Simulation summary

Task: estimate the revTPSS result for PdErSb [F-43m, no. 216].
Answer: energy of formation -1.11 eV per atom